Benchmark for β-quartz SiO2

Lattice constant a
- calculated, GGA-PBEsol: 5.083 Å
- calculated, LDA: 5.042 Å
- calculated, r²SCAN: 5.062 Å
- calculated, HSE: 5.064 Å
- calculated, GGA-PBE: 5.107 Å
- experiment: 4.999 Å (β-quartz)
- experiment: 5.01 Å (β-quartz)

Longitudinal speed of sound
- calculated, MACE-MPA-0 (machine-learned potential): 8.874 km/s
- calculated, CHGNet 0.3.0 (machine-learned potential): 8.606 km/s
- calculated, SevenNet-0 (machine-learned potential): 8.637 km/s
- calculated, GGA-PBE: 8.577 km/s
- calculated, BKS (force field): 9.216 km/s
- calculated, rev-vdW-DF2: 8.999 km/s
- experiment: 6.964 km/s (β-quartz, single crystal, 1000 K, Hill average from single-crystal constants, resonance)

Young's modulus
- calculated, BKS (force field): 68.53 GPa
- calculated, CHGNet 0.3.0 (machine-learned potential): 91.36 GPa
- calculated, GGA-PBE: 82.79 GPa
- calculated, MACE-MPA-0 (machine-learned potential): 98.95 GPa
- calculated, SevenNet-0 (machine-learned potential): 92.27 GPa
- calculated, rev-vdW-DF2: 130 GPa
- experiment: 99.1 GPa (high quartz, high-temperature phase)